Computed values

With GGA-PBEsol, we obtain for Rb2VSe5 [C2] (remark: not the ground state) a net spin moment of 0.09 μ_B/atom.
With HISS, we obtain for the (11-20) surface of corundum-type V2O3 [R-3c] (4.8 Å film) a net spin moment of 0.80 μ_B/atom.
With r²SCAN, we obtain for the (111) surface of Ir$_3$Cr [#221] (t$_{film}$ = 4.4 Å) a net spin moment of 0.53 μ_B/atom.
With v2-sregTM, we obtain for HfMnIr2 [Fm-3m] a net spin moment of 1.23 μ_B/atom.
Calculations on the (100) surface of CrFeYSi$_2$ [#119] (t$_{film}$ = 7.7 Å) with TASK yield a net spin moment of 1.01 μ_B/atom.
Calculations on the (110) surface of MnZn2N3 [Cmc21] (9.4 Å film) with WC (remark: not the ground state) yield a net spin moment of 0.32 μ_B/atom.
Calculations on the (110) surface of Co$_2$IrW [#63] (t$_{film}$ = 9.1 Å) with HSE06 yield a net spin moment of 0.82 μ_B/atom.
Calculations on the (101) surface of RaMnSbF [P4/nmm] (8.2 Å film) with HSE03 (remark: not the ground state) yield a net spin moment of 1.23 μ_B/atom.
With r²SCAN, we obtain for the (100) surface of UOS [P4/nmm] (3.7 Å film) a net spin moment of 0.67 μ_B/atom.
With GGA-PBEsol, we obtain for the (010) surface of NiCoRu [#25] (t$_{film}$ = 12.5 Å) a net spin moment of 0.59 μ_B/atom.
With HSE06, we obtain for ordered Sc$_2$Co$_3$In$_{0.5}$Ga$_{0.5}$ [#164] (remark: doubtful: it relaxed to a cell whose proportions differ from the given one's by over 8%) a net spin moment of 0.66 μ_B/atom.
With r²SCAN, we obtain for a (10-10) surface slab of AlCu$_5$ (approximately 8 Å in thickness, {11-20}-oriented in the parent hexagonal frame, cobalt in place of the outermost copper) a net spin moment of 0.59 μ_B/atom.